First-principles data

At the r2SCAN molecular dynamics level, the recoil ejection of SiF from the surface of Si(111) with an on-top Cl monolayer (one per top Si) in which F replaces Cl at an areal density of 0.9 nm⁻² (1.15 nm² cell, 0 K, one simulation of a 7.732 eV kick along the outward normal to the whole SiF unit, which is anchored by 3 Si-Si bonds and whose Si sits 2.07 Å below the top atom) shows a kinetic energy of the SiF centre-of-mass motion normal to the surface after 9.38 fs of 6.82 eV, a kinetic energy of the SiF centre-of-mass motion normal to the surface after 19.89 fs of 4.71 eV, a kinetic energy of the SiF centre-of-mass motion normal to the surface after 33.26 fs of 2.71 eV, a kinetic energy of the SiF centre-of-mass motion normal to the surface after 49.62 fs of 1.96 eV, a kinetic energy of the SiF centre-of-mass motion normal to the surface after 67.88 fs of 1.57 eV and a kinetic energy of the SiF centre-of-mass motion normal to the surface after 90.71 fs of 1.20 eV.